Calculated properties

Formula	Space group	Case	Theory	Mean outward shift of the defect site's first shell of neighbours [Å]	Largest shift of a host atom [Å]
GeSi	Cm, No. 8	neutral germanium vacancy (next to 2 Ge and 2 Si), 30-atom host supercell	PBEsol	-0.347	0.506